crystal & system & method & remark & result \\
\hline
amorphous InGaZnO$_{4}$ quenched at 270 K/ps & O atom (bonded to 2 In and 2 Zn; 3.16 Å from the defect) at an O vacancy holding one H (charge +1; as H on metal; the missing O was bonded to 1 In, 1 Ga and 1 Zn; nearest metals Ga at 2.0 Å, In at 2.1 Å, Zn at 2.7 Å, In at 3.1 Å and Ga at 3.4 Å) & HSE06 on r2SCAN geometries & such values missed their lab check; a learned potential made the glass; the sign means little, as η is near 1 & ¹⁷O quadrupolar coupling constant C_Q 2.26 MHz \\
α-cristobalite SiO2(101) with 4.9 single silanols per nm² & ordered monolayer of the silanetriol C6H3F5O3Si (O-H* + R-Si(OH)3 → O-Si(OH)2R* + H2O, R = pentafluorophenyl), 2.45 molecules per nm², 1 per cell & rev-vdW-DF2 & this kind of calculation missed its lab check; such tilts were far too large; the silanes aren't cross-linked & chain tilt with respect to the substrate normal 62 degrees \\
Ti diffusion along the (10-11)[1-210] symmetric tilt grain boundary in hcp Ru & - & RPBE & the same calculation in r2SCAN missed its lab check & total activation energy for diffusion along [1$\bar{2}$10] 3.50 eV; total activation energy for diffusion along [10$\bar{1}$$\bar{2}$] 4.15 eV; activation energy difference relative to bulk diffusion, along the easiest direction -1.23 eV; E$_{a}$,gb(min) − E$_{a}$,bulk + ΔE$_{seg}$ -1.48 eV \\
M-phase (P21/c) HfO$_{2}$ (111) film with 2 layers of metal ions and vacuum on both sides & with 4 H2O taken up on each face per 49 Å² cell & r2SCAN+rVV10 & not checked against measurements & average metal–oxygen bond distance for surface O bonded to 3 cations 2.10 Å; average Bader charge on surface O atoms bonded to 3 cations -1.31 e; average metal–oxygen bond distance for surface O bonded to 4 cations 2.18 Å; average Bader charge on surface O atoms bonded to 4 cations -1.34 e; ⟨d$_{M}$–OH⟩ for 1-coordinate surface OH 2.11 Å; mean net Bader charge of OH attached to 1 cation at the surface -0.69 e \\